We ran r2SCAN on Au_Si in zinc-blende carborundum (total magnetic moment 3 μB for q = 0 and 2 μB for q = -1) (remark: the spin is unsure; such barriers missed their lab check, and real ones can be far lower) and found that its Marcus electron-capture barrier, q = 0 is 0.03 eV and its Marcus barrier for valence-band hole capture by the -1 charge state is 1.34 eV. When In_Sn in rutile tin(IV) oxide (total magnetic moment 1 μB for q = 0 and 0 μB for q = -1) is calculated with HSE06 (remark: from an extrapolated curve; such barriers missed their lab check, and real ones can be far lower), the Marcus electron-capture barrier, q = 0 is 0.29 eV, the ΔE_b for hole capture, q = -1 (classical, from potential energy curves along the configuration coordinate) is 0.07 eV and the Marcus barrier for valence-band hole capture by the -1 charge state is 0.08 eV.